Calculated properties

Q: What does GGA-PBE give for hexagonal Y10Ge3Si3 [P-62m, hexagonal]?
A: The length of lattice vector a is 8.480 Å, the lattice parameter c is 6.405 Å, the D_calc is 4.958 g cm⁻³, the nearest-neighbor distance averaged over all atoms is 2.954 Å, the d_min(Ge–first shell) is 2.921 Å and the d_max from Ge to its first coordination shell is 3.672 Å.